Calculated properties

At the r²SCAN+rVV10 level, CsCu4Sn2 intermetallic (space group R-3m, #166) shows a bulk modulus B of 52 GPa. According to DFT-r2SCAN, Hf3Si4AsTe (space group Amm2, #38) has a G-modulus of 51 GPa and a tensile modulus of 121 GPa. At the DFT-HSE06 level, the barium aluminum oxide Ba7Al12O25 (space group R3m, #160) shows a magnetization M of 0.00 μB per atom. According to DFT-HSE06, Cs3Ga7Si6Sb4 (space group F-43m, #216) has a computed direct band gap of 0.82 eV.